First-principles data

compound & system & theory & remark & result \\
\hline
clean Pt(111) & reaction [C4H7O]* + Ru(tmm)(CO)3 → [C4H7O]Ru(tmm)(CO)2* + CO (Ru(tmm)(CO)3 = tricarbonyl(trimethylenemethane)ruthenium) at a full inhibitor layer of butanal (bound by butanal → C4H7O* + ½ H2; 5.4 per nm²), A = 1.67 nm² per cell & r2SCAN+rVV10 & not checked against measurements; from a constrained structure, not a true saddle; the reference layer relaxed to a lower form & transition-state energy (relative to the separated reactants) 3.80 eV; activation barrier (from the adsorbed state) 4.20 eV \\
clean Cu(111) & reaction SiH3(NSi2H6) → SiH3* + NSi2H6* at a full inhibitor layer of butanethiol (bound by BuSH → C4H9S* + ½ H2; 6.1 per nm²), A = 1.48 nm² per cell & r2SCAN+rVV10 & not checked against measurements; an inhibitor lifts off the surface, over an unknown barrier; from a constrained structure, not a true saddle; includes a rearrangement of the surface; the inhibitors move aside, over an unknown barrier & transition-state energy (relative to the separated reactants) 3.26 eV; activation barrier (from the adsorbed state) 3.54 eV; shift of the transition-state energy by the inhibitor (inhibited less uninhibited surface, each at its best site) 3.76 eV \\
clean Ru(0001) & reaction Al(iBu)3 → Al(iBu)2* + iBu* (Al(iBu)3 = triisobutylaluminium) at a full inhibitor layer of aniline (bound by aniline → C6H6N* + ½ H2; 1.9 per nm²), less one molecule per cell,, A = 1.57 nm² per cell & rev-vdW-DF2//r2SCAN+rVV10 & not checked against measurements; from a constrained structure, not a true saddle & transition-state energy (relative to the separated reactants) -2.06 eV \\
amorphous HfO2 with 6.7 OH per nm² & reaction GaCl3 → GaCl2* + Cl* at a full inhibitor layer of aniline (bound by aniline + OH* → C6H6N* + H2O; 4.2 per nm²), less one molecule per cell,, 1.19 nm² cell & HSE06-D3(BJ)//r2SCAN+rVV10 & not checked against measurements; one patch of a glass that a learned potential made & transition-state energy (relative to the separated reactants) -0.86 eV; activation barrier (from the adsorbed state) 0.36 eV; shift of the transition-state energy by the inhibitor (inhibited less uninhibited surface, each at its best site) 0.96 eV \\
clean Co(0001) & reaction Hf(NMe2)4 → Hf(NMe2)3* + NMe2* (Hf(NMe2)4 = tetrakis(dimethylamido)hafnium) at a full inhibitor layer of butylphosphonic acid (bound by BuPO3H2 → PC4H10O3* + ½ H2; 5.4 per nm²), A = 1.47 nm² per cell & optB88-vdW//r2SCAN+rVV10 & not checked against measurements; a surface atom is drawn up, over an unknown barrier; the top may be a constrained point on the way into the layer & transition-state energy (relative to the separated reactants) 4.22 eV \\
Co native oxide surface model: wurtzite CoO(0001), 5.7 OH/nm², all bridging & reaction [C2H5O]* + Ru(tmm)(CO)3 → [C2H5O]Ru(tmm)(CO)2* + CO (Ru(tmm)(CO)3 = tricarbonyl(trimethylenemethane)ruthenium) at a full inhibitor layer of ethanol (bound by EtOH + OH* → C2H5O* + H2O; 5.7 per nm²), A = 1.40 nm² per cell & rev-vdW-DF2//r2SCAN+rVV10 & not checked against measurements; from a constrained structure, not a true saddle; this method nearly closes the oxide's gap & transition-state energy (relative to the separated reactants) 4.27 eV; activation barrier (from the adsorbed state) 4.58 eV \\
bare W(110) & reaction Y(MeCp)3 → C18H20Y* + H* (by C-H scission; Y(MeCp)3 = tris(methylcyclopentadienyl)yttrium), 1.13 nm² cell & RPBE//r2SCAN+rVV10 & r2SCAN+rVV10 missed its lab check on barriers; crowded by its periodic images & transition-state energy (relative to the separated reactants) -0.21 eV \\
distorted cubic TaN(100), bare & reaction [C2H5O]* + Hf(NMe2)4 → NMe2* + [C2H5O]Hf(NMe2)3 (Hf(NMe2)4 = tetrakis(dimethylamido)hafnium) at a full inhibitor layer of ethanol (bound by EtOH → C2H5O* + ½ H2; 7.8 per nm²), A = 1.54 nm² per cell & rev-vdW-DF2//r2SCAN+rVV10 & not checked against measurements; a structure isn't fully relaxed; a surface atom is drawn up, over an unknown barrier; from a constrained structure, not a true saddle; its electronic state is in doubt; the ideal slab's distortion is peculiar to this cell & transition-state energy (relative to the separated reactants) 3.96 eV; activation barrier (from the adsorbed state) 4.46 eV \\
NiSi(010) without adsorbates, in the Pnma convention that takes b as the shortest axis & reaction Ru(EtCp)2 → C14H17Ru* + H* (by C-H scission; Ru(EtCp)2 = bis(ethylcyclopentadienyl)ruthenium) at a full inhibitor layer of aniline (bound by aniline → C6H6N* + H*; 2.7 per nm²), A = 1.13 nm² per cell & r2SCAN+rVV10 & not checked against measurements; from a constrained structure, not a true saddle; the slab has a lower form; the top may be a constrained point on the way into the layer & transition-state energy (relative to the separated reactants) 0.77 eV; shift of the transition-state energy by the inhibitor (inhibited less uninhibited surface, each at its best site) 2.11 eV \\
methylated amorphous SiO2 with 2.8 Si-CH3/nm² and 1.4 OH/nm² (model of SiOCH) & reaction [C9H17N2]* + Ru(tmm)(CO)3 → [C9H17N2]Ru(tmm)(CO)2* + CO (Ru(tmm)(CO)3 = tricarbonyl(trimethylenemethane)ruthenium) at a full inhibitor layer of 1,3-diisopropylimidazol-2-ylidene (bound by IiPr + H* → C9H17N2*; 0.7 per nm²), A = 1.45 nm² per cell & optB88-vdW//r2SCAN+rVV10 & not checked against measurements; a higher saddle may lie on the way; from a constrained structure, not a true saddle; one patch of a glass that a learned potential made; the slab may have a lower form & transition-state energy (relative to the separated reactants) 1.83 eV; activation barrier (from the adsorbed state) 2.59 eV \\
bare Mo(110) & reaction MoO2Cl2 → MoOCl2* + O* at a full inhibitor layer of (dimethylamino)dimethyl(octyl)silane (bound by SiMe2(nOct)(NMe2) → SiC12H28N* + ½ H2; 2.6 per nm²), 1.54 nm² cell & rev-vdW-DF2//r2SCAN+rVV10 & not checked against measurements; the top may be a constrained point on the way into the layer & transition-state energy (relative to the separated reactants) -0.32 eV; shift of the transition-state energy by the inhibitor (inhibited less uninhibited surface, each at its best site) 4.32 eV \\
a-Si3N4 with 4.3 NH2/nm² and 4.3 NH/nm² & reaction N-H* + Ru(EtCp)2 → N-Ru(EtCp)* + EtCpH (Ru(EtCp)2 = bis(ethylcyclopentadienyl)ruthenium) at a full inhibitor layer of phenol (bound by phenol → C6H5O* + H*; 1.7 per nm²), A = 1.16 nm² per cell & rev-vdW-DF2//r2SCAN+rVV10 & not checked against measurements; its edge-sharing tetrahedra may be unusually reactive; one patch of a glass that a learned potential made; the slab has a lower form & transition-state energy (relative to the separated reactants) 1.74 eV; activation barrier (from the adsorbed state) 2.69 eV; shift of the transition-state energy by the inhibitor (inhibited less uninhibited surface, each at its best site) 0.11 eV; reaction energy (from the separated reactants to the adsorbed products) 0.99 eV; reaction energy (from the separated reactants to the separated products) 1.84 eV \\